Calculated properties

With mBEEF, we obtain for monoclinic WTaS₅ (C2/c) an atomic volume of 21.3 A^3/atom. With DFT (PBEsol), we obtain for orthorhombic TaSn₂CrO₈ (Immm) a Voigt–Reuss–Hill shear modulus of 96.89 GPa, an aggregate Young's modulus Y (VRH) of 251.9 GPa, a max. atomic spin moment ms of 2.465 μ_B, a Voigt-Reuss-Hill Poisson ratio ν_VRH of 0.300, a speed of sound (longitudinal, polycrystalline) of 6.852 km s⁻¹ and a shear sound speed (polycrystalline) of 3.662 km s⁻¹. With mBJ, we obtain for orthorhombic Sc₂Se₂Te (Immm) (+1% biaxial strain in the (001) plane) an effective mass of electrons of 0.78 m_e. Calculations on monoclinic VTiHf₄N₄ (Cm) with DFT (r2SCAN) yield an atomic volume of 12.7 A^3/atom. With rev-vdW-DF2, we obtain for B11 AgTi (P4/nmm) (+1.6% uniaxial strain along [110]) a DOS within ~0.2 eV of EF of 0.505 states/eV per atom. With N12, we obtain for tetragonal Pt₇Cr (I4/mmm) (+1.5% uniaxial strain along [001]) a DOS within ~0.2 eV of EF of 1.450 states/eV per atom, a DOS spin polarization near EF of 31.46 % and a max. atomic spin moment ms of 2.451 μ_B. With DFT (r2SCAN), we obtain for rhombohedral Cd₆S₅Te (R3) a ρ_calc of 4.951 g/cm3, a nearest-neighbor distance averaged over all atoms of 2.570 Å, a cell length a of 7.346 Å, a lattice parameter c of 20.72 Å and an average distance from the Cd site to its 4 nearest neighbors of 2.599 Å. With WC, we obtain for rhombohedral CuLi₃Cl₄ (R3m) a compression modulus of 33 GPa.